{"compound": "cubic WMo2Al", "space_group": "Fm-3m", "system": "neutral missing Al atom (VAl), 32 atoms per supercell, pure elements as reference", "method": "DFT-LDA", "remark": "doubtful: it includes the strain energy of another functional's geometry", "formation energy [eV]": 3.5}
{"compound": "tetragonal Ti4N3", "space_group": "I4/mmm", "system": "neutral missing N atom (VN) (site 1 of 2), 35-atom simulation cell, Ti-rich chemical potentials", "method": "HSE06 hybrid DFT", "remark": "doubtful: it includes the strain energy of another functional's geometry", "formation energy [eV]": 0.2}
{"compound": "rhombohedral Ga6AlAs6Sb", "space_group": "R3m", "system": "neutral As on the Ga site (AsGa) (site 3 of 6), 42 atoms per supercell, pure elements as reference", "method": "GGA-PBEsol", "formation energy [eV]": 2.0}
{"compound": "orthorhombic La4As2TeS", "space_group": "Imma", "system": "neutral missing Te atom (VTe), 32 atoms per supercell, pure elements as reference", "method": "GGA-PBEsol", "formation energy [eV]": 3.8}
{"compound": "tetragonal WPt6In", "space_group": "P4/mmm", "system": "neutral In on the Pt site (InPt) (next to 4 In and 8 Pt), 32 atoms per supercell, pure elements as reference", "method": "GGA-PBEsol", "formation energy [eV]": 0.9}
{"compound": "monoclinic Pd4Cu3Sn2", "space_group": "C2/m", "system": "neutral missing Sn atom (VSn), 36 atoms per supercell, pure elements as reference", "method": "r2SCAN+D3(BJ)-ATM", "remark": "doubtful", "formation energy [eV]": 2.3}
{"compound": "rhombohedral MgIn2VO6", "space_group": "R3", "system": "neutral Mg on the In site (Mg_{In}) (site 2 of 2), 40 atoms per supercell, pure elements as reference", "method": "N12", "remark": "doubtful: it includes the strain energy of another functional's geometry", "formation energy [eV]": -2.4}
{"compound": "tetragonal La2RhAu3Zn4", "space_group": "P-4m2", "system": "neutral Zn on the Au site (ZnAu) (4-fold site), 30 atoms per supercell, pure elements as reference", "method": "GGA-PBEsol", "formation energy [eV]": 0.5}
{"compound": "orthorhombic InGaAsSb", "space_group": "Pmn21", "system": "neutral Sb on the As site (SbAs), 32 atoms per supercell, pure elements as reference", "method": "GGA-PBEsol", "formation energy [eV]": 0.3}
{"compound": "Ti2Ni3Cu", "space_group": "P-3m1", "system": "neutral Ni-on-Ti antisite, 36-atom cell, from the pure elements", "method": "AM05", "remark": "doubtful: it includes the strain energy of another functional's geometry", "formation energy [eV]": 0.2}
{"compound": "monoclinic La4Y2O9", "space_group": "Cm", "system": "neutral missing O atom (VO) (site 9 of 9), 30 atoms per supercell, pure elements as reference", "method": "SCAN+rVV10", "remark": "doubtful: it includes the strain energy of another functional's geometry", "formation energy [eV]": 6.8}
{"compound": "monoclinic BiTeO4", "space_group": "Cc", "system": "neutral Te on the Bi site (TeBi) (8-fold site), 24 atoms per supercell, pure elements as reference", "method": "SevenNet-0 (machine-learned potential)", "formation energy [eV]": 1.5}
{"compound": "orthorhombic Y2Ge3", "space_group": "Immm", "system": "neutral Y self-interstitial (Y_{i}), 25-atom simulation cell, Y-rich chemical potentials", "method": "MS-B86bl", "remark": "doubtful: it includes the strain energy of another functional's geometry", "formation energy [eV]": 2.4}
{"compound": "Ga3B5N4As4", "space_group": "Cm", "system": "neutral Ga-on-As antisite (site 4 of 4), 32-atom cell, from the pure elements", "method": "rMS-RPBEl", "remark": "doubtful: it includes the strain energy of another functional's geometry", "formation energy [eV]": -0.1}
{"compound": "tetragonal LaPd4P2", "space_group": "P42/mnm", "system": "neutral N at an interstitial site (N_{i}), 28 atoms per supercell, pure elements as reference", "method": "r2SCAN meta-GGA", "formation energy [eV]": 0.3}
{"compound": "trigonal PbRu2O6", "space_group": "P-31m", "system": "neutral Kr at an interstitial site (Kr_{i}), 27 atoms per supercell, pure elements as reference", "method": "r2SCAN+rVV10", "formation energy [eV]": 5.0}
{"compound": "orthorhombic Ru2CoPtAl4", "space_group": "Cmmm", "system": "neutral missing Co atom (VCo), 32 atoms per supercell, pure elements as reference", "method": "r2SCAN meta-GGA", "formation energy [eV]": 1.3}
{"compound": "rhombohedral InGaAl5P7", "space_group": "R3m", "system": "neutral missing P atom (VP) (site 4 of 7), 42 atoms per supercell, pure elements as reference", "method": "MACE-MPA-0 (machine-learned potential)", "formation energy [eV]": 3.6}
{"compound": "cubic LaScAgGa", "space_group": "F-43m", "system": "neutral missing Ag atom (VAg), 32 atoms per supercell, pure elements as reference", "method": "r2SCAN+SOC", "formation energy [eV]": 0.6}
{"compound": "TiNbZn2", "space_group": "P4/mmm", "system": "neutral Nb vacancy, 32-atom cell, from the pure elements", "method": "DFT-LDA", "remark": "doubtful: it includes the strain energy of another functional's geometry", "formation energy [eV]": 2.7}
{"compound": "tetragonal HfPd2In", "space_group": "P4/mmm", "system": "neutral Hf on the In site (HfIn), 32 atoms per supercell, pure elements as reference", "method": "r2SCAN+rVV10", "formation energy [eV]": 0.2}
{"compound": "monoclinic Ge2Sb4SeTe7", "space_group": "Pm", "system": "neutral missing Te atom (VTe) (site 6 of 7), 28 atoms per supercell, pure elements as reference", "method": "r2SCAN+rVV10", "formation energy [eV]": 1.6}
{"compound": "GeSi11C2", "space_group": "Cm", "system": "neutral Si-on-C antisite (site 2 of 2), 28-atom cell, from the pure elements", "method": "r2SCAN meta-GGA", "formation energy [eV]": -0.9}
{"compound": "orthorhombic ordered InSe0.5S0.5", "space_group": "Imm2", "system": "neutral H at an interstitial site (H_{i}), 32 atoms per supercell, pure elements as reference", "method": "r2SCAN+D3(BJ)", "formation energy [eV]": 1.6}